crystal	symmetry	theory	density of states within about 0.2 eV of the Fermi energy [states/eV per atom]
Nb2WSi2	P4/mbm	BEEF-vdW	0.570